Simulation summary

With GGA-PBEsol, we obtain for tetragonal Zn3NiRh2 in No. 123 a mean atomic volume of 12.6 Å³/atom.

Calculations on orthorhombic Ti2HfN2 in No. 71 with GGA-PBEsol yield a min. optical phonon freq. at Γ (imag. as negative) of 158.7 1/cm.

Calculations on barium replacing strontium (Ba_{Sr}) in rhombohedral IrSr3LiO6 in No. 167 (sublattice concentration 1/12) with HSE (remark: doubtful: the cells may differ in a second way, such as a distortion that only some of them made, so their differences needn't come from the stated change) yield a density of states within about 0.4 eV of the Fermi energy of 0.004 states/eV per atom.

With MACE-MPA-0 (machine-learned potential), we obtain for rhombohedral Zn6NiIrBa2 in No. 166 a min. optical phonon freq. at Γ (imag. as negative) of 37.67 1/cm.

With GGA-PBEsol, we obtain for nitrogen replacing oxygen (N_{O}) (site 3 of 3) in tetragonal Nb4Ba3KO12 in No. 123 (sublattice concentration 1/24) a density of states within about 0.4 eV of the Fermi energy of 0.201 states/eV per atom.

Calculations on a (010)-oriented monoclinic Co2NiSe4 surface in No. 12 (thickness t = 5.3 Å) with LDA yield a magnetic moment per atom of 0.12 μB/atom.

Calculations on arsenic replacing oxygen (As_{O}) (2-fold site) in orthorhombic Rh2HgPdO6 in No. 65 (sublattice concentration 1/18) with r2SCAN+D3(BJ) yield a substitution energy E_sub of 2.62 eV.

Calculations on rhombohedral Cd2Mg2KAs3 in No. 166 with HISS yield a theoretical direct band gap of 1.132 eV.

With r²SCAN, we obtain for the (110) surface of FeCo2Ga in Fm-3m (8.0 Å film) a density of states within about 0.2 eV of the Fermi energy of 0.426 states/eV per atom and a maximum atom-resolved spin moment of 3.079 μ_B.

With GGA-PBEsol, we obtain for tellurium replacing chlorine (Te_{Cl}) in tetragonal Rb2GeCl4Br2 in No. 139 (sublattice concentration 1/16) a total spin magnetic moment of the cell of 1 μ_B and a maximum atom-resolved spin moment of 0.404 μ_B.

Calculations on a neutral vacancy on the manganese sublattice (V_{Mn}) (site 1 of 3) in orthorhombic RuMn5Nb6 in No. 71 (24-atom supercell) with r²SCAN yield an average outward displacement of the defect's nearest neighbors of -0.044 Å and a maximum host-atom displacement of 0.046 Å.

With r²SCAN, we obtain for a (001)-oriented tetragonal GaTi surface in No. 141 (thickness t = 14.4 Å) a vacuum work function of 3.69 eV.

Calculations on barium replacing cesium (Ba_{Cs}) in tetragonal CsO2 in No. 139 (sublattice concentration 1/8) with GGA-PBEsol yield a density of states within about 0.4 eV of the Fermi energy of 1.294 states/eV per atom.

Calculations on calcium replacing strontium (Ca_{Sr}) (site 1 of 2) in trigonal Ru2Sr3LiO9 in No. 147 (sublattice concentration 1/9) with r2SCAN+SOC yield a density of states within about 0.4 eV of the Fermi energy of 0.573 states/eV per atom.

With GGA-PBEsol, we obtain for a (111) slab of Zn2Pd6B (approximately 9 Å thick, indexed in the ordered unit cell, with Pt on the outermost Pd sites) a vacuum work function of 5.49 eV.

With BEEF-vdW, we obtain for germanium replacing silicon (Ge_{Si}) (next to 5 Hf, 3 Pd and 1 Si) in monoclinic PdHf2Si2 in No. 12 (sublattice concentration 1/12) a density of states within about 0.4 eV of the Fermi energy of 0.416 states/eV per atom.